Computed values

Q: What does r2SCAN + spin-orbit coupling give for Ti5CoPd4 in Pmm2?
A: The μ_orb of Co (spins ∥ a) is 0.050 μ_B.

Q: What does r2SCAN + spin-orbit coupling give for Li2MnF5 in C2/c?
A: The manganese orbital moment m_orb for the [0 1 −0.01] spin direction is -0.007 μ_B.

Q: What does r2SCAN + spin-orbit coupling give for PdPt2 in I4/mmm?
A: The orbital moment of Pd for c-axis magnetisation is 0.017 μ_B, the orbital moment of Pt for c-axis magnetisation is 0.069 μ_B, the μ_orb of Pd (spins ∥ a) is -0.010 μ_B and the μ_orb of Pt (spins ∥ a) is 0.091 μ_B.

Task: estimate the r2SCAN + spin-orbit coupling result for Nb2Co3Ge in P63/mmc.
Answer: μ_orb of Nb (spins ∥ a) 0.004 μ_B

Q: What does r2SCAN + spin-orbit coupling give for LaMnIn4 in Pmma?
A: The orbital moment of Mn for c-axis magnetisation is 0.029 μ_B and the μ_orb of Mn (spins ∥ a) is 0.009 μ_B.

Task: estimate the r2SCAN + spin-orbit coupling result for Mg2FeRuGe2 in Ibam.
Answer: orbital moment of Fe for c-axis magnetisation 0.065 μ_B, orbital moment of Ru for c-axis magnetisation 0.003 μ_B, orbital magnetic moment of iron with spins along the b axis 0.055 μ_B and orbital magnetic moment of ruthenium with spins along the b axis 0.000 μ_B

Task: estimate the r2SCAN + spin-orbit coupling result for Y2CoRuGa in Imm2.
Answer: orbital magnetic moment of ruthenium with spins along the b axis 0.024 μ_B, orbital magnetic moment of gallium with spins along the b axis -0.003 μ_B, μ_orb of Ru (spins ∥ a) 0.024 μ_B and μ_orb of Ga (spins ∥ a) 0.000 μ_B

Task: estimate the r2SCAN + spin-orbit coupling result for Sc2CrZnC in P4/mmm.
Answer: orbital moment of Cr for c-axis magnetisation -0.009 μ_B and μ_orb of Cr (spins ∥ a) -0.017 μ_B

Q: What does r2SCAN + spin-orbit coupling give for HfMn2B2 in I4/mmm?
A: The orbital moment of Mn for c-axis magnetisation is 0.005 μ_B and the μ_orb of Mn (spins ∥ a) is 0.015 μ_B.

Task: estimate the r2SCAN + spin-orbit coupling result for ScZrCo2 in P4/mmm.
Answer: orbital moment of Sc for c-axis magnetisation -0.010 μ_B, orbital moment of Zr for c-axis magnetisation -0.011 μ_B, μ_orb of Sc (spins ∥ a) -0.010 μ_B and μ_orb of Zr (spins ∥ a) -0.013 μ_B

Q: What does r2SCAN + spin-orbit coupling give for Tl2MnSnF6 in R-3?
A: The manganese orbital moment m_orb for the [0.33 0.63 1] spin direction is 0.002 μ_B and the manganese orbital moment m_orb for the [1 0.01 0] spin direction is 0.002 μ_B.

Task: estimate the r2SCAN + spin-orbit coupling result for Fe8Si in I4/mmm.
Answer: orbital moment of Si for c-axis magnetisation -0.003 μ_B and μ_orb of Si (spins ∥ a) -0.002 μ_B

Q: What does r2SCAN + spin-orbit coupling give for Y3Co8Al in R3m?
A: The orbital moment of Al for c-axis magnetisation is -0.005 μ_B and the μ_orb of Al (spins ∥ a) is -0.005 μ_B.

Q: What does r2SCAN + spin-orbit coupling give for FeAl5 in I4/mcm?
A: The orbital moment of Fe for c-axis magnetisation is 0.035 μ_B and the μ_orb of Fe (spins ∥ a) is 0.042 μ_B.

Q: What does r2SCAN + spin-orbit coupling give for NbMnGa2 in P4/mmm?
A: The orbital moment of Mn for c-axis magnetisation is 0.018 μ_B and the μ_orb of Mn (spins ∥ a) is 0.014 μ_B.

Task: estimate the r2SCAN + spin-orbit coupling result for Ca2CrF6 in P42/mnm.
Answer: μ_orb of Cr (spins ∥ a) -0.017 μ_B